When C12H11IN2S [Cc, monoclinic] is calculated with r2SCAN+rVV10 shifted to the HSE06 gap, the refractive index at 589 nm (at 41° from c) is 1.67, the refractive index at 589 nm (at 16° from a) is 1.94 and the refractive index at 589 nm (along b) is 2.15.
When BaNi2Ge [Pmmn, orthorhombic] is calculated with r²SCAN, the permittivity at 633 nm (ε1) is -1.7 and the permittivity at 633 nm (ε2) is 15.